Calculated properties

Compound & System & Theory & Remark & Activation barrier from the separately adsorbed reactants [eV] \\
\hline
the reaction Ir(CH2CHCHCH2)(Cp)* + O* → Ir(CH2CHCCH2)(Cp)* + OH* on Ir(211) precovered with 7.7 O per nm² & 1.82 nm² cell & r2SCAN+rVV10//rev-vdW-DF2 & the same calculation in rev-vdW-DF2 missed its lab check on clean surfaces' barriers & 1.23 \\
the reaction Ru(dmpd)2* + O* → Ru(CH3C(CH)CHC(CH2)CH3)(dmpd)* + OH* on Ru(10-15) precovered with 5.9 O per nm² & 1.69 nm² cell, dmpd: 2,4-dimethylpentadienyl & rev-vdW-DF2 & this method missed its lab check on clean surfaces' barriers; the layer rearranges into a higher form than its reference, and a lower one may exist; the search may have missed a lower arrangement of the layer & 1.66 \\